Calculated properties

Compound & Symmetry & System & lab value & Method & Remark & Result \\
\hline
tantalum vanadium carbide Ta$_4$VC$_5$ & #71 & (010)-oriented surface, 8.8 Å thick film & - & DFT (PBE) & - & DOS within ~0.2 eV of E$_F$ 0.378 states/eV per atom \\
theta-TaN & P-6m2 & (11-20) surface, 7.4 Å film & bulk TaN (ε, hexagonal, P-62m): band gap = 0 eV (a metal, no gap) & r2SCAN meta-GGA & - & calculated band gap 0.00 eV \\
tin germanide SnGe$_2$ & #12 & (100)-oriented surface, film thickness: 12.6 Å, termination: H & - & DFT (PBEsol) & - & nucleus-to-nucleus film thickness excluding hydrogen atoms 10.35 Å; smallest separation between two non-hydrogen atoms 2.444 Å \\
Si3Ge3N8 & C2 & - & - & DFT (PBEsol) & doubtful & orientationally averaged effective hole mass (harmonic average) 1.348 m₀ \\